GGA-PBE gives orthorhombic ZrVNi in Cmcm, orthorhombic a formation energy of -0.23 eV per atom.